[r2SCAN+rVV10] ZnN₆O₁₄ in Fdd2: energy above hull (E_hull) = 50 meV atom⁻¹, cohesive energy Ec = 3.71 eV per atom, density = 2.44 g cm⁻³